r2SCAN shifted to the HSE06 gap gives HMgP (space group C2) a n(0) of 2.34, an ion-clamped dielectric constant of 5.49, an index of refraction at 589 nm of 2.51, a long-wavelength birefringence of 0.064, a Δn(589 nm) of 0.073 and a reciprocal dispersive power of 11.
r2SCAN+rVV10 shifted to the HSE06 gap gives BrCl3Pt (space group Cc) a n(0) of 2.44, an ion-clamped dielectric constant of 5.94, an index of refraction at 589 nm of 2.88, a long-wavelength birefringence of 0.173, a Δn(589 nm) of 0.283 and an absorption threshold for vertical transitions at α = 1 μm⁻¹ of 2.28 eV.
r2SCAN+rVV10 shifted to the HSE06 gap gives Ba3GeSe5 (space group Pnma) a n(0) of 2.41, an ion-clamped dielectric constant of 5.80, an index of refraction at 589 nm of 2.59, a long-wavelength birefringence of 0.073, a Δn(589 nm) of 0.137 and an absorption threshold for vertical transitions at α = 1 μm⁻¹ of 2.56 eV.
r2SCAN+rVV10 shifted to the HSE06 gap gives HgS3TlY (space group Cmcm) a n(0) of 2.64, an ion-clamped dielectric constant of 6.99, an index of refraction at 589 nm of 2.90, a long-wavelength birefringence of 0.272, a Δn(589 nm) of 0.309 and an absorption threshold for vertical transitions at α = 1 μm⁻¹ of 2.61 eV.
r2SCAN shifted to the HSE06 gap predicts that La2EuS4 (space group I-42d) has a n(0) of 2.59, an ion-clamped dielectric constant of 6.70, an index of refraction at 589 nm of 3.10, a long-wavelength birefringence of 0.033, a Δn(589 nm) of 0.197 and an absorption threshold for vertical transitions at α = 1 μm⁻¹ of 1.88 eV.
r2SCAN+U shifted to the HSE06 gap gives MnPO4 (manganese(III) orthophosphate) (space group P-1) a n(0) of 1.81, an ion-clamped dielectric constant of 3.28, an index of refraction at 589 nm of 1.87, a long-wavelength birefringence of 0.255, a Δn(589 nm) of 0.305 and a reciprocal dispersive power of 16. Experiment gives MnPO4 (purpurite, Pnma) a refractive index of 1.85 (single crystal, at 589 nm, least principal value) and a size of the birefringence of 0.07 (at 589 nm).
r2SCAN shifted to the HSE06 gap predicts that Na2MgH4 (space group I41/acd) has a n(0) of 1.73, an ion-clamped dielectric constant of 2.99, an index of refraction at 589 nm of 1.78, a long-wavelength birefringence of 0.011, a Δn(589 nm) of 0.013 and a reciprocal dispersive power of 21.
r2SCAN+rVV10 shifted to the HSE06 gap gives H2Si2O3 (hydridosilsesquioxane) (space group R-3) a n(0) of 1.54, an ion-clamped dielectric constant of 2.36, an index of refraction at 589 nm of 1.55, a long-wavelength birefringence of 0.001, a Δn(589 nm) of 0.001 and a reciprocal dispersive power of 71.
r2SCAN shifted to the HSE06 gap predicts that Al3H12LiRb2 (space group R-3m) has a n(0) of 1.83, an ion-clamped dielectric constant of 3.35, an index of refraction at 589 nm of 1.88, a long-wavelength birefringence of 0.046, a Δn(589 nm) of 0.051 and a reciprocal dispersive power of 25.
r2SCAN shifted to the HSE06 gap predicts that SrAs2O6 (space group P-31m) has a n(0) of 1.79, an ion-clamped dielectric constant of 3.21, an index of refraction at 589 nm of 1.81, a long-wavelength birefringence of 0.039, a Δn(589 nm) of 0.042 and a reciprocal dispersive power of 56.
r2SCAN shifted to the HSE06 gap predicts that Cu2NiPS4 (space group I-4) has a n(0) of 3.11, an ion-clamped dielectric constant of 9.70, an index of refraction at 589 nm of 3.41, a long-wavelength birefringence of 0.142, a Δn(589 nm) of 0.456 and an absorption threshold for vertical transitions at α = 1 μm⁻¹ of 1.74 eV.
r2SCAN shifted to the HSE06 gap predicts that PdF4 (space group Fdd2) has a n(0) of 1.99, an ion-clamped dielectric constant of 3.97, an index of refraction at 589 nm of 2.10, a long-wavelength birefringence of 0.091, a Δn(589 nm) of 0.136 and a reciprocal dispersive power of 9.6.
r2SCAN shifted to the HSE06 gap with spin–orbit coupling predicts that B12H12Pb (space group P31c) has a n(0) of 1.96, an ion-clamped dielectric constant of 3.85, an index of refraction at 589 nm of 2.02, a long-wavelength birefringence of 0.015, a Δn(589 nm) of 0.017 and a reciprocal dispersive power of 22.
r2SCAN shifted to the HSE06 gap predicts that Rb2AgLuF6 (space group Fm-3m) has a n(0) of 1.49, an ion-clamped dielectric constant of 2.22, an index of refraction at 589 nm of 1.50, a reciprocal dispersive power of 78, an absorption threshold for vertical transitions at α = 1 μm⁻¹ of 5.66 eV and a theoretical offset of the absorption onset above the band gap of 0.93 eV.
r2SCAN shifted to the HSE06 gap with spin–orbit coupling predicts that K3N6NpTh2 (space group C2/m) has a n(0) of 2.42, an ion-clamped dielectric constant of 5.88, an index of refraction at 589 nm of 2.71, a long-wavelength birefringence of 0.453, a Δn(589 nm) of 0.696 and an absorption threshold for vertical transitions at α = 1 μm⁻¹ of 2.01 eV.
r2SCAN+U shifted to the HSE06 gap predicts that In2O5V (space group Cmcm) has a n(0) of 2.05, an ion-clamped dielectric constant of 4.19, an index of refraction at 589 nm of 2.12, a long-wavelength birefringence of 0.052, a Δn(589 nm) of 0.068 and a reciprocal dispersive power of 17.